DFT results

Within RPBE, a single Mo adatom at a step along the close-packed direction of Mo(110) is found to have an energy change on moving from the terrace to the foot of the step of -0.465 eV.
Within LAK on r2SCAN geometries, an O atom (bonded to 3 Ga; 2.57 Å from the defect) at interstitial H (charge -1; as H on metal; nearest metals Ga at 1.6 Å, Ga at 1.7 Å, Ga at 2.5 Å, Ga at 2.6 Å and Ga at 3.2 Å) in amorphous Ga₂O₃ (remark: such values missed their lab check; a learned potential made the glass; usually not the lowest form at this charge) is found to have a C_Q(¹⁷O) of 4.83 MHz.
Ta-site Pd in amorphous Ta₄N₅ (arithmetic mean over sites) was studied in RPBE on r2SCAN geometries (remark: not checked against measurements; a learned potential made the glass; some hops differ from the host atom's; sites were chosen for an easy hop of the host's atom), where its solute–vacancy binding energy for an adjacent Ta vacancy (positive = attraction) equals -0.56 eV.
the aqueous cleavage of the Ga-O bond of Ga(OH)2(H2O)-OSn(OH)3 (a cluster model of an oxide of In, Ga, Zn or Sn, such as IGZO or ITO) by oxalic acid (3 further explicit waters, etchant at 1 mol/L, a path on which the metal first binds the new group) was studied in r2SCAN-D4/SMD//B3LYP-D4 (remark: this method missed its lab check; includes the metal's uptake of water; the metal may hold too few waters; forms with a further bridge, which can be much lower, were left out), where its Gibbs energy ΔG of the post-reactive complex relative to the reactants at infinite separation (25 °C) equals -103.9 kJ mol⁻¹.
Within PBEsol on r2SCAN geometries, titanium diffusion by exchange with a vacancy in rhenium (P6₃/mmc) (substitutional on the Re site, paired with V_Re) (remark: not checked against measurements) is found to have an Em (3D) of 1.68 eV, a highest saddle-point energy for solute jumps, relative to the most stable solute–vacancy pair of 0.29 eV and a solute–vacancy binding energy (positive = attractive) of 0.22 eV.
adsorbed CHC(O)CHC(C)O on Rh(211) was studied in rev-vdW-DF2, where its net Bader charge of the adsorbate equals -1.11 e, its adsorption-induced work function shift Δφ for a surface area of 1.07 nm² per adsorbate equals -0.01 eV and its upper end of the adsorbate's harmonic vibrational spectrum equals 3019 cm-1.
Within r2SCAN+rVV10, polar orthorhombic (Pca21) HfO2 with La on 6.25% of the cation sites and compensating vacancies on 1.56% of the O sites ((001) film at +2% biaxial strain, one quasi-random Hf30La2O63 cell) (remark: not checked against measurements) is found to have an average low-frequency dielectric constant at constant strain of 24.5, a film k value (static, out-of-plane, fixed strain) of 25.1, an average high-frequency dielectric constant ε∞ of 4.69, a long-axis (a) static dielectric constant, strain-clamped of 21.3, a static dielectric constant along b at fixed strain of 27.0 and a static dielectric constant along the polar c axis at fixed strain of 25.1.
Within LDA on rescaled PBEsol geometries, the step (edge ∥ [011]) on the (100) surface (Al termination) of nickel monoaluminide (Pm3̄m) (unreconstructed, one layer high, from the vicinal (2 -1 1) surface with terraces 4.0 Å wide, second lowest-energy edge termination in PBEsol at midway chemical potentials, whose least coordinated atom is Ni with 8 neighbours, with 1 fewer Al atom per period than the crystal and its terraces would have) (remark: such dipoles came out smaller than the few measured ones) is found to have a step dipole moment per repeat unit (positive when it reduces the work function) of -0.243 D.
Within HSE06 (relaxed in HSE06), F on O's site in amorphous In-Ga oxide (In:Ga = 1:5) (mean over sites, Fermi level at the conduction band minimum, against ½F2 and ½O2) (remark: a learned potential made the glass; not checked against measurements) is found to have an E^f (q = +1) of -0.08 eV.
Within PBE0-D3(BJ), gaseous [B(NEt2)3]2 is found to have a B-N bond distance, center to ligand of 1.440 Å, an intrinsic atomic orbital charge on the central B of 0.34 e, a QTAIM charge on the central B of 2.24 e and an internuclear distance between the central atoms of 5.595 Å.
A Ga atom (bonded to 5 O; 3.98 Å from the defect) at an O vacancy holding one H (charge +1; as H on metal; the missing O was bonded to 1 Ga and 2 Zn; nearest metals Ga at 1.6 Å, Zn at 2.0 Å, Zn at 2.1 Å, Zn at 3.4 Å and Ga at 3.6 Å) in low-density a-InGaZnO₄ (ρ = 5.24 g/cm³) was studied in LAK on r2SCAN geometries (remark: such values missed their lab check; a learned potential made the glass), where its ⁷¹Ga quadrupolar coupling constant C_Q equals 11.0 MHz.
Within r2SCAN+rVV10 + SOC, Y on Mo's site beside a vacancy of S in free-standing monolayer 2H-MoS2 (remark: such values missed their lab check) is found to have a (0/+) donor level above the valence band of -0.11 eV, a donor ionization energy (0/+) of 1.84 eV, a charge-state transition energy E(+1/0) on the absolute vacuum scale of -6.24 eV, an acceptor ionization energy (-/0) of 0.78 eV, a (-/0) acceptor level below the conduction band of 0.95 eV and a charge-state transition energy E(0/-1) on the absolute vacuum scale of -5.34 eV.